Compound  Symmetry  System  Method  Result  expt.
tetragonal FeGe2  P4_2/mnm  -  HSE06 hybrid DFT  energy of formation 0.34 eV/atom  -
orthorhombic W4TaAl  Cmmm  -  HSE06 hybrid DFT  bulk modulus 253 GPa  -
trigonal Cu2LaBaGe2  P-3m1  -  DFT (PBEsol)  volume 23.2 Å³/atom  -
CaYSbS  R3m  -  PET-OMAD-S (machine-learned potential)  energy of formation -1.60 eV/atom  -
hexagonal MoN  P6_3/mmc  at 1.5 gigapascals  r2SCAN meta-GGA  change in volume -0.401 %  -
MoRh6Ga  P4/mmm  -  PBEsol+SOC  density of states within about 0.4 eV of the Fermi level 0.759 states/eV per atom  -
TaTi2SiC4  P3m1  -0.8% uniaxial strain along [0001]  HSE06 hybrid DFT  density of states within about 0.2 eV of the Fermi level 0.198 states/eV per atom; energy relative to the unstrained cell 0.567 meV/atom; uniaxial stress, positive in tension -1.809 GPa  -
Ir2CdAl  Cmmm  -  DFT (PBEsol)  volume 14.8 Å³/atom  -
hexagonal LuAlO3  P-6m2  -  r2SCAN meta-GGA  static permittivity 10.2  LuAlO3 (hexagonal): static permittivity = 10 (film, accumulation capacitance)
Ga2Se2S  Cm  -  HSE06+D3(BJ)  energy of formation -0.69 eV/atom  -
orthorhombic AlGaAs2  Pmm2  -  DFT (PBEsol)  volume 22.8 Å³/atom  -
trigonal PbHgS  P3m1  -  MS0  volume 28.7 Å³/atom  -